Formula, Symmetry, System, Method, Remark, True tensile stress (at 10% tensile strain) [GPa], True tensile stress (at 10.9% tensile strain) [GPa], True tensile stress (at 12.5% tensile strain) [GPa], True tensile stress (at 15% tensile strain) [GPa]
ruthenium monosilicide, Pm-3m, "pulled along [100] under a steady isostatic pressure of 8 GPa, otherwise free to deform, stress and strain zeroed after pressurization", DFT-r2SCAN, past the first instability in r2SCAN, 31.9, 32.1, 31.4, 29.9